DFT results

As1 Ba2 P1 Ru2 (Imma, no. 74)
functional: HSE06 hybrid DFT
electronic DOS in a window of about ±0.4 eV centered on the Fermi energy: 0.457 states/eV per atom
mixing energy relative to BaRuP and BaRuAs in the P4/nmm structure: 1.685 meV/atom

Al2 Au8 Zn1 (P-1, no. 2)
functional: r2SCAN meta-GGA
cell volume per atom: 17 A^3/atom

C1 Hf1 N2 Zr2 (I4/mmm, no. 139), O-for-C substitution (O<sub>C</sub>), 1 in every 5 substituted
functional: AM05
remark: doubtful: it includes the strain energy of another functional's geometry
energy of substitution: -3.1 eV

scheelite-type yttrium orthovanadate (I4<sub>1</sub>/a, no. 88), (101)-oriented surface, thickness t = 13.7 Å
functional: PET-OMat-S (machine-learned potential)
surface formation energy: 0.9 J/m²

aluminium oxide (C2/c, no. 15), (001)-oriented surface, thickness t = 11.6 Å
functional: sX-LDA
remark: doubtful: it includes the strain energy of another functional's geometry
surface formation energy: 1.7 J/m²
measured: Al2O3 (phase not stated): mean surface energy 0.905 J/m² (polycrystal)

gallia (P6<sub>3</sub>/mmc, no. 194), Al-for-Ga substitution (Al<sub>Ga</sub>) (6-fold site), 1 in every 16 substituted
functional: DD-PBE0
calculated maximum gap around the Fermi energy: 4.486 eV
calculated HOMO-LUMO energy gap ΔE<sub>HL</sub>: 4.486 eV
measured: undoped Ga2O3 (β, C2/m): band gap 4.85 eV

Ag9 Al2 Sn1 (P4/mmm, no. 123), neutral Sn-on-Al antisite defect (Sn<sub>Al</sub>), supercell size: 24 atoms
functional: DFT (PBEsol)
electronic DOS in a window of about ±0.4 eV centered on the Fermi energy: 0.280 states/eV per atom

Ni1 Ru1 Si2 Sr1 (I-4m2, no. 119)
functional: r2SCAN meta-GGA
electronic DOS in a window of about ±0.2 eV centered on the Fermi energy: 0.340 states/eV per atom

P1 W3 (I-42m, no. 121), Se-for-P substitution (Se<sub>P</sub>), 25% Se-doped
functional: DFT (PBEsol)
electronic DOS in a window of about ±0.4 eV centered on the Fermi energy: 0.632 states/eV per atom

Al1 Cu1 (P2<sub>1</sub>/m, no. 11), (010)-oriented surface, thickness t = 6.0 Å
functional: HSE12
remark: doubtful: it includes the strain energy of another functional's geometry
surface formation energy: 1.3 J/m²

magnesium orthosilicate (P-3m1, no. 164), Mo-for-Si substitution (Mo<sub>Si</sub>), 1 in every 6 substituted
functional: r2SCAN meta-GGA
energy of substitution: 5.0 eV

Cs2 I4 Te1 (I4/mmm, no. 139), Bi-for-Te substitution (Bi<sub>Te</sub>), 1 in every 4 substituted
functional: DFT-LDA
total spin magnetic moment of the cell: 0.999 μ_B
maximum spin magnetic moment on a single atom: 0.379 μ_B

Pd1 Se1 Y2 (R-3m, no. 166), (11-20)-oriented surface, thickness t = 5.9 Å
functional: r2SCAN meta-GGA
average distance from each atom to its closest neighbor: 2.774 Å
vertical distance between the film's topmost and bottommost nuclei: 4.149 Å
minimum distance between any two atoms: 2.689 Å

C3 Hf2 Zr1 (C2/m, no. 12), neutral C vacancy (V<sub>C</sub>) (next to 3 Hf and 3 Zr), supercell size: 24 atoms
functional: HSE06 hybrid DFT
electronic DOS in a window of about ±0.4 eV centered on the Fermi energy: 0.159 states/eV per atom

Ag3 Au12 Cu1 (P4/mmm, no. 123), neutral Cu-on-Ag antisite defect (Cu<sub>Ag</sub>) (site 1 of 2), supercell size: 32 atoms
functional: DFT (PBEsol)
electronic DOS in a window of about ±0.4 eV centered on the Fermi energy: 0.291 states/eV per atom

Mo4 Si3 V1, film, in (101) orientation,, roughly 11 angstroms thick, using the ordered phase's crystallographic axes
functional: HSE06 hybrid DFT
workfunction: 4.3 eV

Pt4 Rh4 V1 (I4/mmm, no. 139), (110)-oriented surface, thickness t = 5.8 Å
functional: HSE06 hybrid DFT
calculated bandgap energy: 0.0 eV

TiW3 (Fm-3m), neutral Ti-on-W antisite (next to 8 W), 32-atom cell, W-rich
functional: DFT (PBEsol)
defect formation enthalpy ΔH<sub>f</sub>: 0.9 eV

S1 Se3 Sn3, freestanding sheet
functional: N12-SX
calculated maximum gap around the Fermi energy: 0.700 eV
calculated HOMO-LUMO energy gap ΔE<sub>HL</sub>: 0.700 eV

C2 P1 Sn1 Ti4 (P-6m2, no. 187)
functional: DFT (PBEsol)
electronic DOS in a window of about ±0.2 eV centered on the Fermi energy: 0.333 states/eV per atom
isotropic shear modulus μ (Hill approximation): 118.0 GPa
Young's modulus E in the Hill approximation: 287.1 GPa
single-crystal elastic constant C11: 310.0 GPa
single-crystal elastic constant C12: 90.38 GPa
single-crystal elastic constant C13: 99.40 GPa

Ge1 Ni3 S4 (I-42m, no. 121), Al-for-Ni substitution (Al<sub>Ni</sub>) (site 1 of 2), 1 in every 12 substituted
functional: BEEF-vdW
remark: doubtful: it includes the strain energy of another functional's geometry
energy of substitution: -1.1 eV

Ni7 Pd5 (C2/m, no. 12), (100)-oriented surface, thickness t = 11.7 Å
functional: MACE-MPA-0 (machine-learned potential)
surface formation energy: 1.8 J/m²

C1 Si3 (Cmcm, no. 63), neutral interstitial O (O<sub>i</sub>), C-rich environment, 32 atoms per supercell
functional: HSE06 hybrid DFT
remark: doubtful: it includes the strain energy of another functional's geometry
defect formation enthalpy ΔH<sub>f</sub>: -3.0 eV

Al3 In3 P1 Sb5 (P3m1, no. 156)
functional: r2SCAN meta-GGA
unit-cell edge length a: 4.412 Å
c: 21.86 Å